First-principles data

## CaLa3Pt2 (110) surface (Pmc2_1, orthorhombic), slab thickness = 8.6 Å
HSE06 hybrid DFT results
remark: doubtful: it includes the strain energy of another functional's geometry
specific surface energy: 0.79 J/m2

## CaSc2In3 (P4/mmm), (110) surface, 10.1 Å film
HSE06 hybrid DFT results
remark: doubtful: it includes the strain energy of another functional's geometry
specific surface energy: 0.80 J/m2

## IrSiTe (010) surface (P2_1/c, monoclinic), slab thickness = 6.3 Å
PET-OMat-S (machine-learned potential) results
specific surface energy: 1.21 J/m2

## CrIr (Pmma), (100) surface, 10.4 Å film
DFT (PBEsol) results
specific surface energy: 2.94 J/m2

## C2TaTi (10-10) surface (P-3m1, trigonal), slab thickness = 8.9 Å
r2SCAN meta-GGA results
specific surface energy: 3.83 J/m2

## CuOSSc (11-20) surface (R-3m, rhombohedral), slab thickness = 7.2 Å
HSE06 hybrid DFT results
specific surface energy: 0.72 J/m2

## SrCO3 (strontium carbonate) (P2_1/m, monoclinic), (010) face, slab thickness = 10.1 Å
DFT-LDA results
remark: doubtful: it includes the strain energy of another functional's geometry
specific surface energy: 0.80 J/m2

## Rh2Ta (010) surface (Cmmm, orthorhombic), slab thickness = 17.9 Å
rev-vdW-DF2 results
remark: doubtful: it includes the strain energy of another functional's geometry
specific surface energy: 2.92 J/m2

## ordered Ga0.75Al0.25N (010) surface (Cm, monoclinic), slab thickness = 7.9 Å
DFT-LDA results
remark: doubtful: it includes the strain energy of another functional's geometry
specific surface energy: 2.26 J/m2

## GaPdY2 (110) surface (P4/mmm, tetragonal), slab thickness = 7.4 Å
r2SCAN meta-GGA results
specific surface energy: 1.16 J/m2

## Al3PdRh2Zr3 (10-10) surface (P-62m, hexagonal), slab thickness = 12.3 Å
HSE06 hybrid DFT results
remark: doubtful: it includes the strain energy of another functional's geometry
specific surface energy: 2.20 J/m2

## Al2LaMgPt4 (11-20) surface (R-3m, rhombohedral), slab thickness = 10.7 Å
r2SCAN meta-GGA results
specific surface energy: 1.39 J/m2

## LaIrAuAl5 (Imm2), (010) surface, 11.0 Å film
DFT (PBEsol) results
specific surface energy: 1.47 J/m2

## RbAgHgTe2 (C2/m), (100) surface, 20.6 Å film
r2SCAN+SOC results
remark: doubtful: it includes the strain energy of another functional's geometry
specific surface energy: 0.16 J/m2

## AuMnZn2 (100) surface (I-4m2, tetragonal), slab thickness = 8.0 Å
DFT (PBEsol) results
specific surface energy: 1.45 J/m2

## AgCuF6 (11-20) surface (R-3, rhombohedral), slab thickness = 7.9 Å
HSE06 hybrid DFT results
remark: doubtful: it includes the strain energy of another functional's geometry
specific surface energy: 0.56 J/m2

## Co2B (I4/mcm), (100) surface, 9.8 Å film
HSE06 hybrid DFT results
remark: doubtful: it includes the strain energy of another functional's geometry
specific surface energy: 2.54 J/m2

## Ru2CoNi2Al5 (P4mm), (110) surface, 4.2 Å film
MACE-MPA-0 (machine-learned potential) results
specific surface energy: 1.96 J/m2

## CaScB4 (P6/mmm), (11-20) surface, 7.9 Å film
PET-OMAD-S (machine-learned potential) results
specific surface energy: 2.17 J/m2

## NSnY2 (11-20) surface (R-3m, rhombohedral), slab thickness = 7.0 Å
DFT (PBEsol) results
specific surface energy: 1.35 J/m2

## AlBaGa (100) surface (P4/nmm, tetragonal), slab thickness = 8.9 Å
r2SCAN meta-GGA results
specific surface energy: 0.77 J/m2

## HNSr (001) surface (Cmcm, orthorhombic), slab thickness = 13.6 Å
MACE-MPA-0 (machine-learned potential) results
specific surface energy: 0.15 J/m2

## SrMg2As2 (P-3m1), (10-11) surface, 16.9 Å film
PET-OMAD-S (machine-learned potential) results
specific surface energy: 0.51 J/m2

## GeLa3S2 (010) surface (Immm, orthorhombic), slab thickness = 8.9 Å
r2SCAN+rVV10 results
specific surface energy: 0.83 J/m2

## Ag2MnCr2S6 (C2/m), (010) surface, 10.2 Å film
HSE06 hybrid DFT results
specific surface energy: 0.61 J/m2

## GaRhY (010) surface (Pnma, orthorhombic), slab thickness = 6.4 Å
r2SCAN+SOC results
remark: doubtful: it includes the strain energy of another functional's geometry
specific surface energy: 1.43 J/m2

## CuMg4Rh3 (100) surface (I4/mmm, tetragonal), slab thickness = 10.9 Å
r2SCAN meta-GGA results
specific surface energy: 1.55 J/m2

## MgZrSb (I4/mmm), (001) surface, 22.1 Å film
MS-B86bl results
remark: doubtful: it includes the strain energy of another functional's geometry
specific surface energy: 0.51 J/m2

## Fe6Ga (10-11) surface (R-3m, rhombohedral), slab thickness = 10.2 Å
MACE-MPA-0 (machine-learned potential) results
specific surface energy: 2.61 J/m2

## Cr5MnTa6 (001) surface (Immm, orthorhombic), slab thickness = 6.5 Å
r2SCAN+SOC results
specific surface energy: 2.70 J/m2

## ordered CdSe0.6Te0.4 (100) surface (I-4m2, tetragonal), slab thickness = 8.8 Å
DFT (PBEsol) results
specific surface energy: 0.29 J/m2

## D019 Ni3Sn (10-10) surface, slab thickness = 9.1 Å
vdW-DF3-opt2 results
remark: doubtful: it includes the strain energy of another functional's geometry
specific surface energy: 1.56 J/m2